| compound | symmetry | method | result |
|---|---|---|---|
| Sr3Cu2O4F2 | I4/mmm | r²SCAN | electron effective mass 0.95 m_e |
| RbMgFe2Br8 | P1 | r²SCAN+U+rVV10 | formation energy -1.15 eV/atom |
| SrY2Ir2 | I4/mmm | r²SCAN | reflectance (450 nm) 41 %; reflectance (550 nm) 47 %; reflectance (633 nm) 50 %; reflectance (650 nm) 50 % |
| cesium strontium iodide | Cmcm | r²SCAN+rVV10 | mean Bader basin volume (Cs) 40.3 Å³; mean Bader basin volume (Sr) 20.5 Å³; mean Bader basin volume (I) 57.2 Å³ |
| Ti7MoN8 | Fm-3m | r²SCAN | interband ε2 (0.5 eV) 180; interband ε2 (0.75 eV) 68; interband ε2 (1 eV) 26; interband ε2 (1.25 eV) 17; interband ε2 (1.5 eV) 10; interband ε2 (2 eV) 4.4 |
| potassium tetrafluoroiodate(III) | I4/mcm | r²SCAN shifted to the HSE06 gap | refractive index at long wavelengths 1.60; electronic permittivity 2.56; refractive index at 589 nm 1.62; birefringence at long wavelengths 0.128; birefringence at 589 nm 0.137; Abbe number 35 |
| potassium pyrosulphate | C2/c | r²SCAN | electron density of states mass 0.59 m_e; effective density of conduction states at 300 K 1.1e+19 per cm³; distance to the next conduction band 1.08 eV; hole mass 31 m_e; hole density of states mass 27 m_e; effective density of valence states at 300 K 3.5e+21 per cm³ |
| MgMn4Ta4Nb4O24 | P2 | r²SCAN+U shifted to the HSE06 gap | refractive index at 589 nm (at 40° from a) 1.62; refractive index at 589 nm (at 41° from c) 2.16; refractive index at 589 nm (along b) 2.16 |